First-principles data

Calculations on SiClF3 on the silicon-terminated (021) surface of C49-phase TiSi2 (lattice parameters a < c < b) with detailed balance with unit sticking on optB88-vdW//rev-vdW-DF2 (remark: the same calculation in rev-vdW-DF2 missed its lab check on binding energies) yield a lg(k_des/s⁻¹) at T = 200 °C of 12.8, a lg(k_des/s⁻¹) at T = 300 °C of 13.2 and a lg(k_des/s⁻¹) at T = 400 °C of 13.4.
With HSE06, we obtain for o-Hf0.75Zr0.25O2 (Pca2₁, polar) with 4.69% of O sites vacant and uncompensated (zero external stress, one Hf24Zr8O61 SQS supercell, one domain, index 1 for the long axis and 3 for the polar axis, pointing along P relative to fluorite) (remark: not checked against measurements) a C44 of 93 GPa, a C55 of 86 GPa and a C66 of 128 GPa.
With transition-state theory on optB88-vdW//r2SCAN+rVV10, we obtain for the reaction Ru(EtCp)2 → C14H17Ru* + H* (by C-H scission; Ru(EtCp)2 = bis(ethylcyclopentadienyl)ruthenium) at a full inhibitor layer of acetic acid (bound by AcOH → C2H3O2* + ½ H2; 6.7 per nm²), less one molecule per cell, on bare Cu(111) (1.48 nm² cell, gas at 10 Pa) (remark: not checked against measurements; an unconfirmed saddle; the inhibitors move aside, over an unknown barrier; with estimated vibrations) an Arrhenius activation energy of the surface reaction starting from the adsorbed state at 250 °C of 1.73 eV, a base-10 logarithm of the unimolecular rate constant from the adsorbed state in s⁻¹ at 250 °C of -2.8, a log10 of the back-reaction rate constant in s⁻¹ at 250 °C of 9.9 and a decadic logarithm of the reaction probability per incident molecule at 250 °C of -13.6.
Calculations on an O atom (neighbours Zn at 1.96 Å (which has 4 O), In at 2.03 Å (5 O), In at 2.13 Å (5 O); 2.53 Å from the defect) at an O vacancy (charge +2; the missing O was bonded to 4 In; nearest metals In at 2.1 Å, In at 2.3 Å, In at 2.6 Å, In at 2.7 Å and Zn at 3.0 Å) in a-InZnO (In:Zn = 1:1) with r2SCAN ΔSCF (remark: not checked against measurements; a learned potential made the glass; includes a lasting rearrangement of the glass; without the cell's charged background, about 0.2 eV higher per unit of positive charge) yield an O 1s BE shift vs. mean O BE of the defect-free film of 0.09 eV.
With r2SCAN-D4//ωB97X-D3(BJ), we obtain for the gas-phase reaction CoCp(CO)2 + Si(NH2)4 → Co(NHSi(NH2)3)(CO)2 + CpH (second reactant: a molecular model of an amino group; surface modeled: silicon nitride) (remark: not checked against measurements; the new group bends back onto the metal, which a surface may not allow; a ground state's spin is unsure) a ΔHr(T = 298 K) of 140.5 kJ/mol.
Calculations on gaseous WF5(SH) (name: pentafluoro(sulfanyl)tungsten) with ωB97X-D3(BJ) yield a charge on the W atom from Hirshfeld population analysis (HPA) of 0.88 e, a lowest F Hirshfeld atomic charge of -0.19 e, a most positive Hirshfeld charge on a single F atom of -0.15 e and a hydrosulphide ligand charge (Hirshfeld) of -0.02 e.
Calculations on the reaction B-O + HF → B-F + H-O of one molecule with one B-O bond in borophosphosilicate glass with a 3:2:14 molar ratio of boron to phosphorus to silicon (model composition Si28B6P4O75) (minimum from a search over such bonds) with r2SCAN on r2SCAN+rVV10 geometries (remark: barely checked against measurements; the glass is a bond-switching model; probably about 0.2 eV too low, to judge by coupled cluster on molecules; the molecule may have easier ways to react; the attacked bond doesn't fully break) yield a barrier height ΔE‡ relative to the infinitely separated molecule and glass of 0.66 eV.
Calculations on tetragonal (P42/nmc) ZrO2 with Gd on 6.25% of the cation sites and compensating vacancies on 1.56% of the O sites (clamped to the polar phase's (111) plane at -2% biaxial strain, in its own lowest orientation, one quasi-random Zr30Gd2O63 cell) with r2SCAN (remark: the same calculation in r2SCAN+rVV10 missed its lab check; the polar phase is strongly distorted) yield a ΔE vs. polar Pca21 film of -8.7 meV per formula unit.
Calculations on dicarbonyl(methylcyclopentadienyl)(nitrosyl)molybdenum adsorbed on amorphous Si3N4 with 4.3 NH2 and 4.3 NH per 100 Å² of surface (simulation cell cross-section 1.16 nm²) with ωB97M-V//r2SCAN+rVV10 (remark: not checked against measurements; one patch of a glass that a learned potential made; the slab has a lower form) yield a molecular E_ads, negative for exothermic adsorption of -0.97 eV.
Calculations on Zr at the Cu/TiN coincidence phase boundary with (111) planes facing each other and N-terminated TiN (1 solute per 0.66 nm², 4:3 surface unit cell match, twist angle 30°, TiN strain -2.4% and -2.4%) with r2SCAN (remark: this method missed its lab check; an idealized interface, with no sites tried inside the TiN; the two sides sheared, so it depends on the coverage) yield an effect of solute on work of separation, per solute atom, Rice-Wang (positive = cohesion-enhancing, negative = embrittling), TiN-side fracture surface carrying the solute of -1.93 eV and a change in work of separation per unit area, solute on the TiN fracture surface of -0.47 J/m^2.
With PBEsol, we obtain for C at the coincidence interface of Mo(110) with N-terminated TiN(111) (one solute atom per 0.98 nm², matched at 14:13 surface cells, rotated by 0.8°, TiN strained by 0.2% and -2.7%) (remark: the same calculation in r2SCAN missed its lab check; an idealized interface, with no sites tried inside the TiN; the fracture surfaces are metastable) an effect of solute on work of separation, per solute atom, Rice-Wang (positive = cohesion-enhancing, negative = embrittling), TiN-side fracture surface carrying the solute of -0.40 eV.
Calculations on an F atom (bonded to Sn; accepting 2 H bonds from O; one of 2 alike) of intact adsorbed SnF4 on surface-hydroxylated (0001) α-Al2O3 (areal density of bridging OH = 15.3 nm⁻²) (0.73 nm⁻² coverage) with r2SCAN on r2SCAN+rVV10 geometries (remark: at best metastable, as a reacted form is lower; a bond of the surface opens) yield a ground-state Bader charge of F of -0.75 e, a final-state partial charge on F from Bader analysis, including the charge of the core hole of 0.00 e, a number of electrons gained by the adsorbate on core-hole formation from Bader analysis, which overestimates the charge transfer of 0.19 and a CLS_max − CLS_min for F 1s over like atoms (initial state) of 0.15 eV.
Calculations on a pair of neutral N and K atoms in vacuum (lowest state found, impact parameter b = 0, vs. Ecm) with scalar-relativistic Hartree-Fock (remark: not checked against measurements) yield a classical turning point at 1000 eV of 0.3348 Å and a classical turning point at 3000 eV of 0.2025 Å.
With r2SCAN+rVV10, we obtain for a surface Ga atom (bonded to 3 N, and to F of the adsorbate; level with the adsorbate-free surface's top heavy atom) beside reacted HF (split into F (on Ga) and H (on N)) on bare GaN(10-10) (coverage 1.01 per nm²) (remark: other products may be lower) a min. Ga-N bond distance of 1.93 Å, a largest bonded Ga–N distance of 1.95 Å and a surface–adsorbate Ga–F bond length of 1.77 Å.
With r2SCAN, we obtain for Ir (space group Fm-3m, cubic) ([111] tensile test at a constant confining pressure of 8 GPa, other stresses relaxed, stress and strain measured from the hydrostatically compressed state) a transverse strain perpendicular to the loading direction and to [1-10] at 1% tensile strain of -0.2 %, a transverse strain perpendicular to the loading direction and to [1-10] at 2.5% tensile strain of -0.5 %, a transverse strain perpendicular to the loading direction and to [1-10] at 5% tensile strain of -0.9 % and a transverse strain perpendicular to the loading direction and to [1-10] at 7.5% tensile strain of -1.2 %.
Calculations on a Ge_S center in molybdenite (MoS2) (space group P63/mmc, hexagonal) with DD-RSH-CAM yield a full width at half maximum of the emission band at 300 K for hole capture at charge -2 of 0.18 eV.
Calculations on the reaction BH3(g) → BH2* + H* (dissociative adsorption) at two neighbouring rebonded atoms at a step's foot (bare Si and bare Si) on otherwise H-covered Si(001)-2×1 with rebonded SB steps (4.73 nm² cell) with rev-vdW-DF2//r2SCAN+rVV10 (remark: not checked against measurements) yield an overall reaction energy, from the separated reactants to the product of -2.42 eV.
Calculations on the reaction CH4* → CH3* + H* on Ni/Si-terminated NiSi(010) (axes b < a < c) with r2SCAN+rVV10//rev-vdW-DF2 (remark: the same calculation in rev-vdW-DF2 missed its lab check) yield a forward activation barrier from the adsorbed reactant of 1.26 eV and a transition-state level on the energy profile, with the gas-phase reactant as zero of 1.11 eV.
With LAK ΔSCF on r2SCAN geometries, we obtain for an O atom (neighbours Ga at 1.82 Å (which has 4 O), Zn at 2.01 Å (5 O), In at 2.03 Å (5 O)) in amorphous oxide with a metal composition of In:Ga:Zn = 4:2:3 (sample 4, generated by quenching, no defect introduced) (remark: not checked against measurements; a learned potential made the glass) an O 1s BE shift vs. mean O BE of the defect-free film of 0.03 eV.
With HSE06 on r2SCAN geometries, we obtain for an O atom (bonded to 2 In and 1 Ga at 1.85 to 2.10 Å) in amorphous oxide with a metal composition of In:Ga:Zn = 2:3:1 (sample 1, generated by quenching, no defect introduced) (remark: such values missed their lab check; a learned potential made the glass) a C_Q(¹⁷O) of 6.41 MHz.
Calculations on YNiGa (space group Pnma) (r2SCAN structure, axes b < a < c) with r2SCAN + SOC + Boltzmann transport with a constant mean free path (remark: not checked against measurements) yield a [ρ(B) − ρ(0)]/ρ(0) (orbital, B ⊥ J, mean of three axes, Bλ = 100 T nm) of 3.0 %, a [ρ(B) − ρ(0)]/ρ(0) (orbital, B ⊥ J, mean of three axes, Bλ = 1000 T nm) of 60 %, a longitudinal orbital magnetoresistance Δρ/ρ at Bℓ = 100 T nm, averaged over three axes of 1.2 % and a longitudinal orbital magnetoresistance Δρ/ρ at Bℓ = 1000 T nm, averaged over three axes of 22 %.
Calculations on aluminum-doped Hf0.5Zr0.5O2 in the polar Pca2_1 phase, Al on 6.25% of cation sites with compensating V_O on 1.56% of O sites (polar-phase (001) in-plane lattice, ε∥ = +2%, this phase in its lowest-energy epitaxial orientation, single quasirandom Hf15Zr15Al2O63 supercell) with PBEsol (remark: not checked against measurements) yield a min(apc, bpc, cpc) of 4.957 Å, an intermediate edge length of the pseudocubic cell of 5.115 Å and a longest pseudocubic axis of 5.335 Å.
Calculations on Ba_Hf-C_O in monoclinic HfO2 (space group P21/c, monoclinic) (charge +2, at a 3-fold site of O, C1 symmetry, local vibrational mode: the 2nd highest of 3, mainly a stretch of O-C) with r2SCAN (remark: its lab check passed, but had no case like this; the structure may be metastable in r2SCAN) yield a harmonic vibrational frequency of 1173 cm⁻¹, a harmonic LVM frequency (defect carbon as ¹³C instead of ¹²C) of 1142 cm⁻¹ and a harmonic vibrational frequency with ¹⁸O substituted for ¹⁶O at an O site 1.33 Å from the defect C atom of 1155 cm⁻¹.
Calculations on single V adatom on a free-standing pristine hexagonal SiO2 bilayer (at its final position after adsorption) with r2SCAN+rVV10 (remark: this method missed its lab check) yield an out-of-plane distance from the centre plane of the sheet of 4.37 Å.